Simulation summary

Compound  Space group  Theory  Shear modulus [GPa]  Young's modulus [GPa]  lab value
BiHf  P2$_1$3, #198  DFT-r2SCAN  44  115  -
titanyl nitrate (TiO(NO$_3$)$_2$)  P2$_1$/m, #11  r2SCAN+rVV10  14  34  -
SnZr$_2$MgSe$_6$  R3, #146  r2SCAN+rVV10  23  61  -
ZnHgSe$_2$  I$\bar{4}$2d, #122  r2SCAN+rVV10  20  54  -
In(SeO₃)Cl  Pnma, orthorhombic  r2SCAN+rVV10  28  69  -
Al$_2$NaKSb$_8$  Pm, #6  r2SCAN+rVV10  16  40  -
copper pyrovanadate (Cu$_2$V$_2$O$_7$)  P2$_1$/c, #14  r2SCAN+U  36  89  -
InGeF6  R-3  r2SCAN+rVV10  17  42  -
NH$_4$H$_2$PO$_4$  P2$_1$2$_1$2$_1$, #19  r2SCAN+rVV10  5  15  NH4H2PO4 (I-42d): shear modulus = 11 GPa, Young's modulus = 29 GPa
V$_3$Mn$_2$Pb$_2$NaO$_{12}$  I$\bar{4}$2d, #122  r2SCAN+U  39  104  -
Li3Cu2Zn4  P-3m1  DFT-r2SCAN  36  94  -
In$_3$Ag$_3$Mg$_8$  P4/mmm, #123  DFT-PBEsol  19  50  -
Mg4Se3S  P63/mmc  r2SCAN+rVV10  19  51  -
Tm3S4  Pmmm  r2SCAN+rVV10  46  115  -
Nb$_{10}$Ta$_5$Ba$_2$O$_{32}$  P$\bar{1}$, #2  DFT-r2SCAN  73  187  -
arsenic monoselenide (AsSe)  P2$_1$/c, #14  r2SCAN+rVV10  8  22  AsSe (amorphous): Young's modulus = 12.96 GPa
Tl2PbVO4  P21/m  r2SCAN+U  11  29  -
Ge2SbTe2  R3m  r2SCAN+rVV10  26  63  -
gallium arsenate (GaAsO$_4$)  I4$_1$md, #109  DFT-r2SCAN  115  292  -
ScCuS$_2$  P3m1, #156  DFT-r2SCAN  41  107  -
K2NiF4-type barium orthostannate  -  DFT-r2SCAN  56  144  -
TcTi$_3$Zr$_5$  R3, #146  DFT-r2SCAN  21  60  -
Na3Ba2N  P-3m1  DFT-r2SCAN  4  12  -
InGeP  Pmn2$_1$, #31  r2SCAN+rVV10  39  100  -